Computed values

Q: What does PET-OMat-S (machine-learned potential) give for Ba4Y2ScGaSe10 in Cm, monoclinic?
A: The GH is 16.42 GPa, the polycrystalline Young's modulus (Hill) is 41.74 GPa, the Poisson's ratio (Hill) is 0.271, the vL (polycrystal) is 3.258 km s⁻¹, the transverse sound velocity vt of the polycrystalline aggregate is 1.826 km s⁻¹ and the Debye temperature (elastic) is 193.5 K.

Q: What does PET-MAD-S 1.6 (machine-learned potential) give for Rb2NaBiCl6 in P4/mmm?
A: The GH is 9.43 GPa, the polycrystalline Young's modulus (Hill) is 24.70 GPa, the C11 is 59.38 GPa, the C12 is 10.43 GPa, the C13 is 7.41 GPa and the C33 is 33.39 GPa.